{"formula": "VCu2Se2S2", "sg": "Cmm2", "xc": "DFT (r2SCAN)", "remark": "doubtful: it includes the strain energy of another functional's geometry", "Cu2VS4–Cu2VSe4 mixing energy (P-42m endmembers as reference) [meV per atom]": -3.173}